First-principles data

Li4AgCl5 [I4/mmm, no. 139], temperature: 300, carriers: holes, doping: 19 / r2SCAN meta-GGA / mobility of holes at 300 K by AMSET along the second-best axis 21 cm²/(V s) / share of polar phonons in the pure crystal's scattering of holes at 300 K 95 % / holes' deformation potential 4.4 eV / electronic permittivity, as AMSET was given it 3.2
Li4Zn3O5 [C2, no. 5], temperature: 300, carriers: holes, doping: 19 / r2SCAN meta-GGA / mobility of holes at 300 K by AMSET along the second-best axis 7 cm²/(V s) / share of polar phonons in the pure crystal's scattering of holes at 300 K 95 % / mobility with 10¹⁹ holes per cm³ at 300 K by AMSET 7 cm²/(V s) / conductivity with 10¹⁹ holes per cm³ at 300 K by AMSET 12 S/cm / peak figure of merit with holes at 300 K for an assumed lattice 0.22 / holes' deformation potential 0.8 eV
CaBePH [P3m1, no. 156], temperature: 300, carriers: holes, doping: 19 / r2SCAN meta-GGA / mobility of holes at 300 K by AMSET along the second-best axis 135 cm²/(V s) / share of polar phonons in the pure crystal's scattering of holes at 300 K 95 % / rate at which polar phonons scatter holes in the pure crystal at 300 K 28.6 per ps / mobility with 10¹⁹ holes per cm³ at 300 K by AMSET 100 cm²/(V s) / conductivity with 10¹⁹ holes per cm³ at 300 K by AMSET 161 S/cm / peak figure of merit with holes at 300 K for an assumed lattice 0.17